First-principles data

| Compound | Space group | System | Theory | Result |
|---|---|---|---|---|
| V2W3O14 | Pmmn | - | DD-r2SCANH with spin-orbit coupling | calculated energy band gap 2.6 eV |
| Li11Ti24N36 | Cmmm | (201) surface | r2SCAN | surface energy 1.2 J/m^2 |